When a substitutional Au impurity at the Ga site in ZB gallium arsenide (charge 0, spin 1, about C3v symmetry, nucleus: Au with 4 As at 2.47 to 2.53 Å, part of the defect and with the most spin) is calculated with PBEsol on HSE06 geometries (remark: the ground state is unsure; sensitive to the k-mesh), the ∫(ρ↑ − ρ↓) dV over the atom's Voronoi cell is 0.266 electrons. We ran optB88-vdW//rev-vdW-DF2 on the surface reaction Al(Me-amd)Cl<sub>2</sub>(ads) → Al(Me-amd)Cl(ads) + Cl(ads) on RuAl(110) with Al/Ru termination (Me-amd: N,N'-dimethylacetamidinate) (remark: this method puts whole depositions too far uphill) and found that its reaction energy at infinite separation of the adsorbed species is -0.03 eV. When a C atom (in C12H10Co2O6; bonded to O, C and 2 Co) of reacted dicobalt hexacarbonyl tert-butylacetylene (rearranged) on clean AlN(10-10) slab (θ = 0.59 nm⁻²) is calculated with PBEsol ΔSCF on r2SCAN+rVV10 geometries (remark: its lab check passed, but had no case like this; other products may be lower; less sure, as electrons probably drifted into a level that the hole pulls down), the binding energy E<sub>b</sub> of the carbon 1s level with respect to the vacuum level of the surface without adsorbates (calibrated to one measured line) is 291.23 eV. We ran PBEsol on r2SCAN geometries on vacancy-mediated Ag diffusion in tetragonal Ru<sub>2</sub>Al<sub>3</sub> (I4/mmm) (on the Ru sublattice, in a pair with one Ru vacancy) (remark: the same calculation in r2SCAN missed its lab check; an upper bound) and found that its Q at fixed vacancy concentration is 3.10 eV. We ran r2SCAN with semicore states on an O atom (bonded to 3 Ga at 1.79 to 1.92 Å) in amorphous-phase Ga<sub>2</sub>O<sub>3</sub> (defect-free, melt-quenched sample 5) (remark: such values missed their lab check; a learned potential made the glass) and found that its ¹⁷O QCC (C_Q) is 4.54 MHz. When a near-interfacial Ge_i defect in a heterostructure of HfO<sub>2</sub>/SiO<sub>2</sub> on Si<sub>0.75</sub>Ge<sub>0.25</sub>(001) epitaxially strained to Si (7.0 Å into the Si0.75Ge0.25 from interface 4, the lower (001) face of Si0.75Ge0.25 against SiO2, bonded to 2 Ge + 4 Si at charge +2, bonded to 3 Si at charge -2) is calculated with HSE (remark: one site in one model; this method missed its lab check; includes rebonding), the configuration coordinate displacement ΔQ for the +2/0 transition is 37.3 amu^½ Å. When an In atom (bonded to 5 O; to 6 O without the defect; 2.78 Å from the defect) at an O vacancy with one H 6.8 Å away (charge +1; as H on metal; the missing O was bonded to 2 In, 1 Ga and 1 Zn; the metals nearest to the vacant site are Zn at 1.9 Å, In at 1.9 Å, Ga at 2.3 Å, In at 2.5 Å and In at 3.4 Å) in amorphous indium gallium zinc oxide with an atomic ratio of In:Ga:Zn = 3:2:1 is calculated with HSE06 on r2SCAN geometries (remark: such values missed their lab check, which had only other elements; a learned potential made the glass; includes a lasting rearrangement of the glass), the QCC C_Q for In-115 is 277 MHz. When the reaction N-Ta(NMe2)4* + N2H4 → N-Ta(NMe2)3(NHNH2)* + HNMe2 (co-reactant's ligand exchange; following N-H* + Ta(NMe2)5 → N-Ta(NMe2)4* + HNMe2; the grafted Ta is bonded to one NH of the surface) on β-Si<sub>3</sub>N<sub>4</sub>(0001) with NH<sub>2</sub> at 6.0 × 10¹⁴ cm⁻² and NH at 6.0 × 10¹⁴ cm⁻² (computational cell spanning 1.50 nm^2) is calculated with HSE06-D3(BJ)//r2SCAN+rVV10 (remark: not checked against measurements), the E<sub>ads</sub> before reaction (negative = bound) is -0.53 eV, the reaction energy with reactants and products at infinite separation is 0.42 eV, the reaction energy from separated reactants to separated products at the most favorable site found is -0.37 eV, the energy of the adsorbed products relative to the separated reactants, prior to desorption is 0.41 eV and the desorption energy of the gaseous byproduct is 0.01 eV. We ran r2SCAN+rVV10 on a neutral Y atom on In's site in clean InN(0001)-(2×2) surface with In adatoms (1.30 nm² simulation cell) (remark: its electronic state is in doubt) and found that its average yttrium–host bond distance in the fifth atomic layer is 2.25 angstrom. We ran ωB97X-D3(BJ) on the transition state of the gas-phase silylation IrCl(CO)3 + SiHCl3 → Ir(SiCl3)(CO)3 + HCl (singlet path, step 1 of 2) and found that its Ir-Cl bond length (bond that breaks during the reaction) is 2.40 angstrom, its MBO(Ir–Cl) for the bond broken during the reaction is 0.69, its H-Si bond length (bond that breaks during the reaction) is 1.58 angstrom, its MBO(H–Si) for the bond broken during the reaction is 0.75, its distance between the Ir and Si atoms that become bonded in the reaction is 2.57 angstrom and its Mayer bond order of the new Ir–Si bond made by the reaction is 0.36. We ran r2SCAN+rVV10 on the band of the Si-Si stretch of SiH2 bonded to two Si (mixed with the Si-Si stretch of SiH3 bonded to Si; one mode per cell) at the reacting site after the step Si2H6(g) → Si2H5* + H* (at two neighbouring top atoms (bare Si and bare Si)) on Si(111) slab with H atoms on the remaining surface sites (slab model with a cell area of 1.2 nm²) (remark: the product may have lower forms) and found that its bond length averaged over the stretching bonds is 2.351 angstrom, its interatomic force constant along the bond axis, from the Cartesian Hessian is 8.3 eV/Å² and its portion of the band attributable to the stated motion is 49 %. When a substitutional Fe impurity at the Zr site in m-zirconia (M<sub>tot</sub> = 5 μ_B at q = -1, M<sub>tot</sub> = 4 μ_B at q = -2) is calculated with r2SCAN + one-dimensional multiphonon theory with HSE06 coupling (remark: from an extrapolated curve; such values missed their lab check badly, and real capture can be far faster), the direct NMP electron capture cross section, 300 K, charge state -1 is 9.3e-19 cm². When a substitutional Fe impurity at the Ga site paired with interstitial N in wurtzite gallium nitride (P6<sub>3</sub>mc) (total magnetic moment 3 μB for q = +1 and 4 μB for q = 0, metastable configuration at q = +1) is calculated with r²SCAN (remark: may be a broken-symmetry spin state; this method missed its lab check), the trap level E<sub>t</sub> − E<sub>v</sub> (0/+1) is 0.96 eV and the trap depth E<sub>c</sub> − E<sub>t</sub> (0/+1) is 1.40 eV. We ran ωB97M-V/SMD//B3LYP-D4 with no outer waters on [CrO<sub>2</sub>(C<sub>2</sub>O<sub>4</sub>)(H<sub>2</sub>O)] in aqueous solution (distorted trigonal bipyramidal, singlet, ligand bound by 2 carboxyl O; ligand, in any protonation state: oxalate) and found that its ε<sub>HOMO</sub> is -10.669 eV, its lowest virtual orbital energy ε<sub>L</sub> (possibly a diffuse state) is -2.542 eV, its continuum solvation free energy ΔG<sub>solv</sub> is -107.6 kJ/mol and its molecular electric dipole moment is 13.35 D. We ran rev-vdW-DF2//r2SCAN+rVV10 on the reaction O-H* + (O)2Ti(NMe2)2* → (O)3Ti(NMe2)* + HNMe2 (later ligand exchange; following O-H* + Ti(NMe2)4 → O-Ti(NMe2)3* + HNMe2 and then O-H* + O-Ti(NMe2)3* → (O)2Ti(NMe2)2* + HNMe2; the grafted Ti is bonded to two O of the surface) on hydroxylated anatase TiO<sub>2</sub>(001) surface with a terminal OH density of 4.7 nm⁻² (1.28 nm² simulation cell) (remark: not checked against measurements; other bonds change too; the proton has already passed before the step; the starting fragment isn't quite the equation's) and found that its overall reaction energy, products separated is 0.67 eV, its energy change of reaction up to the adsorbed products is -0.76 eV and its desorption energy E<sub>des</sub> (gaseous product) is 1.43 eV. We ran LAK on r2SCAN geometries on a Zn atom (bonded to 4 O at 1.96 to 2.02 Å) in amorphous gallium zinc oxide with an atomic Ga:Zn ratio of 1:5 (defect-free, melt-quenched sample 6) (remark: such values missed their lab check; a learned potential made the glass) and found that its ⁶⁷Zn quadrupolar coupling constant C_Q is -13.5 MHz. When an antiparallel bilayer of CdCl<sub>2</sub> on ZrSe<sub>2</sub> with AbC CbA stacking (anion positions in capital letters, lowest plane first, strained to remove the lattice mismatch) is calculated with optB86b-vdW (remark: not checked against measurements; sensitive to the choice of valence shells), the energy referenced to the AbC AcB stacking order is 67.38 meV per unit cell and the spacing of the atomic planes bounding the van der Waals gap is 3.622 angstrom. We ran rev-vdW-DF2 on the conversion of adsorbed 1,3-cyclohexadiene into cyclo[CH<sub>2</sub>CHCHCHCHCH]* and H* on Mo(110) precovered with 10.7 F/nm² (1.12 nm² cell, chd: 1,3-cyclohexadiene) (remark: the layer has a lower arrangement that the search missed; the layer rearranges into a higher form than its reference, and a lower one may exist) and found that its d<sub>TS</sub>(C-H), breaking bond is 1.59 angstrom, its rigid-slab imaginary frequency at the first-order saddle point, given as a positive number is 817 cm⁻¹, its net Bader charge on the adsorbate in the activated complex is -0.79 e and its E<sub>ZPE</sub>(TS) − E<sub>ZPE</sub>(IS) is -0.12 eV. When cation-codoped polar orthorhombic Hf<sub>0.5</sub>Zr<sub>0.5</sub>O<sub>2</sub> containing Sc (12.5% of cation sites) and Mo (6.25% of cation sites) (zero stress, one Hf<sub>13</sub>Zr<sub>13</sub>Sc<sub>4</sub>Mo<sub>2</sub>O<sub>64</sub> special quasirandom structure (SQS)) is calculated with r2SCAN+rVV10, the mean Bader net atomic charge on scandium is 2.13 e, the mean Bader net atomic charge on hafnium is 2.73 e, the mean Bader net atomic charge on zirconium is 2.68 e, the mean Bader net atomic charge on molybdenum is 2.84 e and the mean Bader net atomic charge on oxygen is -1.32 e. When the metal with the most spin at an O vacancy holding one H (charge 0; with one electron trapped on metals) in amorphous indium gallium zinc oxide with an atomic ratio of In:Ga:Zn = 1:3:6 is calculated with HSE06 on r2SCAN geometries (remark: not checked against measurements; a learned potential made the glass; the isotropic part lacks core polarization; such forms are almost never the stable ones; most sites may ionize in a larger cell), the average isotropic hyperfine coupling of zinc-67 over 8 sites where that is Zn is 343 MHz, the minimum isotropic ⁶⁷Zn HFC over 8 sites where that is Zn is 262 MHz, the isotropic part of the ⁶⁷Zn hyperfine tensor, highest of 8 sites where that is Zn is 474 MHz and the 1σ of the isotropic ⁶⁷Zn HFC over 8 sites where that metal is Zn is 76 MHz. We ran rev-vdW-DF2 on the reaction SiHCl3* → SiCl3* + H* on Si-terminated C54-TiSi2(111) precovered with 5.9 I per nm² (1.36 nm² cell) (remark: this method missed its lab check on clean surfaces' barriers; the layer has a lower arrangement that the search missed; the barrier may be too high, as the path starts above the reactants' lowest state; the surface itself rearranges; the layer rearranges into a higher form than its reference, and a lower one may exist; the clean surface's value is doubtful) and found that its difference in gas-referenced transition-state energy between the covered and clean surfaces (covered − clean) is 1.42 eV. We ran DD-PBE0 on HSE06 geometries on Zr on Hf's site next to interstitial O in monoclinic HfO2 (P21/c) (charge -1, spin 1/2, about C1 symmetry, nucleus: Zr with 8 O at 2.06 to 2.38 Å, part of the defect, 2.35 Å from the atom with the most spin) (remark: this charge is never the stable one) and found that its C<sub>Q</sub>(⁹¹Zr) is -35.2 MHz and its ∫(ρ↑ − ρ↓) dV over the atom's Voronoi cell is -0.004 electrons. When an O atom (bonded to 3 Ga; 3.11 Å from the defect) at interstitial H (charge -1; as a hydroxyl; nearest metals Zn at 2.3 Å, Ga at 2.4 Å, Ga at 2.5 Å, Zn at 2.6 Å and Ga at 3.3 Å) in amorphous gallium zinc oxide with an atomic Ga:Zn ratio of 2:1 is calculated with r²SCAN (remark: not checked against measurements; a learned potential made the glass; it may ionize in a larger cell; metals trap two of the electrons; without the cell's charged background, about 0.2 eV higher per unit of positive charge; with the core hole its sign may differ), the O 1s binding energy shift without final-state effects, relative to the O average in the defect-free film is 0.68 eV and the initial-state chemical shift of the O 1s XPS binding energy from the same atom's defect-free value is 0.04 eV. We ran optB88-vdW//rev-vdW-DF2 on the reaction AlH3(N(CH3)3)* → AlH3* + N(CH3)3* on Al/Rh-terminated RhAl(110) precovered with 15.8 Al per nm² (1.01 nm² cell) (remark: the same calculation in rev-vdW-DF2 missed its lab check on clean surfaces' barriers; the surface itself rearranges; an adsorbed state may be short-lived; the barrier may be too high, as the path starts above the reactants' lowest state) and found that its E<sub>a</sub> from the adsorbed reactant is 0.75 eV. When a perovskite CaTiO<sub>3</sub>/CaZrO<sub>3</sub> (111) superlattice (period of 3 + 1 cation planes, relaxed to zero stress, P21/c, pseudocubic frame with a ≤ b ≤ c) is calculated with PBEsol on r2SCAN+rVV10 geometries (remark: this method missed its lab check), the optical dielectric constant along the a axis is 5.80, the high-frequency dielectric constant along b is 5.82 and the clamped-ion dielectric constant in the c direction is 5.82. When an N atom (bonded to 2 C and Si, and to Cu of the surface) of intact adsorbed SiMe2(NMe2)2 on clean Cu<sub>2</sub>O(111) slab (θ = 0.81 nm⁻²) is calculated with r2SCAN ΔSCF on r2SCAN+rVV10 geometries (remark: not checked against measurements; another termination may be more stable; the surface is metastable, as it has a lower form), the N 1s core-level binding energy minus that of N bonded to 2 C and one Si in SiMe2(NMe2)2(g) is 1.28 eV, the initial-state N 1s binding-energy shift vs. N bound to 2 C and Si in gas-phase bis(dimethylamino)dimethylsilane is 3.06 eV and the screening contribution to ΔBE(N 1s) relative to N bonded to 2 C and Si in gaseous (CH3)2Si[N(CH3)2]2 is -1.78 eV. When IrCl₃ + SiCl₃ → IrCl₂ + SiCl₄ (abstraction, gas phase) is calculated with collision theory for hard spheres 5 Å across (remark: not checked against measurements; no saddle was found, and the real rate may be far lower), the log10 of an upper limit on the rate constant (cm³ molecule⁻¹ s⁻¹) at 100 °C in the high-pressure limit is -9.6, the log10 of an upper limit on the rate constant (cm³ molecule⁻¹ s⁻¹) at 200 °C in the high-pressure limit is -9.6, the log10 of an upper limit on the rate constant (cm³ molecule⁻¹ s⁻¹) at 300 °C in the high-pressure limit is -9.5 and the log10 of an upper limit on the rate constant (cm³ molecule⁻¹ s⁻¹) at 400 °C in the high-pressure limit is -9.5. When an O atom (bonded to 4 In; 2.72 Å from the defect) at an O vacancy holding two H (charge 0; as two H on metals; the missing O was bonded to 3 In; nearest metals In at 1.8 Å, In at 2.3 Å, In at 2.4 Å, In at 3.1 Å and In at 3.3 Å) in amorphous indium zinc oxide with an atomic In:Zn ratio of 5:1 is calculated with r²SCAN (remark: such values missed their lab check; a learned potential made the glass; the sign means little, as η is near 1), the ¹⁷O QCC (C_Q) is 2.39 MHz and the quadrupole asymmetry parameter η is 0.96. We ran r²SCAN on an O atom (bonded to 3 Ga; 2.90 Å from the defect) at an O vacancy holding one H (charge -1; as H on metal; the missing O was bonded to 1 In and 2 Ga; nearest metals Ga at 1.8 Å, In at 2.1 Å, Ga at 2.4 Å, In at 3.0 Å and Ga at 3.6 Å) in amorphous indium gallium oxide with an atomic In:Ga ratio of 1:2 (remark: not checked against measurements; a learned potential made the glass; it may ionize in a larger cell; metals trap two of the electrons, and in HSE06 such forms are almost never as stable as charge +1; without the cell's charged background, about 0.2 eV higher per unit of positive charge; with the core hole its sign may differ) and found that its O 1s binding energy shift without final-state effects, relative to the O average in the defect-free film is -0.19 eV and its initial-state chemical shift of the O 1s XPS binding energy from the same atom's defect-free value is -0.25 eV. When interstitial Cr in tetragonal Nb<sub>4</sub>N<sub>3</sub> (I4/mmm) is calculated with r²SCAN, the Bader charge on Cr is 0.16 e, the Cr site moment, m(Cr) is 0 Bohr magnetons, the V<sub>rel</sub> is 12.4 Å^3, the shortest chromium-nitrogen distance is 2.17 angstrom and the shortest chromium-niobium distance is 2.23 angstrom. When the band of the O-H stretch of hydrogen-bonded OH bonded to Hf (one mode per cell) at the reacting site before the step O-Hf(C5H5)(OH)2* + H2O → O-Hf(OH)3* + CpH (earlier: HfCp(NMe2)3 binds at O-H and loses NMe2 as HNMe2, then H2O replaces the grafted group's NMe2 with OH, releasing HNMe2 (twice)) on alpha-cristobalite SiO<sub>2</sub> (101) surface carrying 4.9 × 10¹⁴ single silanols/cm² (slab model with a cell area of 1.6 nm²) is calculated with rev-vdW-DF2 (remark: not checked against measurements), the IR band intensity per simulation cell (electric field along the surface normal) is 73 km/mol. We ran ωB97M-V/SMD//B3LYP-D4 on the aqueous cleavage of the Si-N bond of Si(NH2)2(OH)-NHSiH3 (a cluster model of silicon nitride) by H3PO4 (4 further explicit waters, etchant at 1 mol/L, associative path) (remark: this method missed its lab check; the vibrations don't confirm a saddle) and found that its activation free energy from the separated reactants to the first transition state (Si–O bond formation) at 25 °C is -0.4 kJ/mol.